Computed values

- SrPt2ZnIn (#119), Cd substituting for Zn (Cd(Zn)), on 1 of 5 sublattice sites: DFT (PBEsol) ΔE_sub 0.15 eV